formula & system & functional & remark & formation energy at infinite separation (fully ionized defects) [eV] \\
\hline
CsCl-type cesium bromide & Schottky pair & RPA+ on r2SCAN's orbitals & not checked against measurements & 1.49 \\